Compound; Case; Theory; Remark; Electron affinity (EA) [eV]
indium(III) chloride; two-dimensional (2D) nanosheet; HLE17; -; 5.60
aluminum monoselenide; two-dimensional (2D) nanosheet, +1% biaxial strain in its plane; HSE06@PBE; -; 3.58
MgSnSSe; two-dimensional (2D) nanosheet, +0.75% biaxial strain in its plane; HSE06; doubtful; 4.07
Ga4TeSeS2; sheet; HSE06+D3(BJ); doubtful; 3.60
AsTeCl; sheet; PBEsol; doubtful; 3.66
MoWS₃Se; two-dimensional (2D) nanosheet, +2% uniaxial strain in its plane, at right angles to a shortest lattice vector, other dimensions held; HISS; doubtful; 4.43
Ge₄Se₃Te; two-dimensional (2D) nanosheet; LDA; -; 3.61
Sn2SeTe; sheet, +1% biaxial strain in its plane; HSE06; -; 3.26
ZnSnSe₂; two-dimensional (2D) nanosheet; PBEsol; doubtful; 4.03
ScSbSeTe2; sheet; r2SCAN; doubtful; 4.70
lanthanum triiodide; two-dimensional (2D) nanosheet; HSE06; -; 3.51
Sn₂S₃Se; two-dimensional (2D) nanosheet; r2SCAN; -; 5.22
SnGeSe₄; two-dimensional (2D) nanosheet; PBEsol; -; 5.52
SnSe; sheet, +1.5% biaxial strain in its plane; r2SCAN; doubtful: it relaxed to a cell whose proportions differ from the given one's by over 8%; 3.22
CrOCl; sheet; HSE06; -; 4.26
PuBr3; sheet; PBEsol+U; -; 4.22
vanadium(III) oxide chloride; two-dimensional (2D) nanosheet, +4.8% biaxial strain in its plane; HSE06; doubtful: this k-mesh is coarse for a metal; 4.98
WMoS4; sheet; PBEsol; -; 4.01
indium monoselenide; two-dimensional (2D) nanosheet, +1.6% uniaxial strain along a shortest lattice vector; PBEsol+D3(BJ); -; 4.25
Sb₄SSeTe₄; two-dimensional (2D) nanosheet, +2% uniaxial strain along a shortest lattice vector; PBEsol; doubtful; 4.22
WCrO6; sheet; HSE06; doubtful; 8.11
americium oxychloride; two-dimensional (2D) nanosheet; PBEsol+U; -; 4.47
Pb₅CdO₆; two-dimensional (2D) nanosheet, on the lattice of CdSn5O6; r2SCAN+rVV10; doubtful; 2.50
Ge₂Bi₂S₅; two-dimensional (2D) nanosheet; LDA; -; 5.37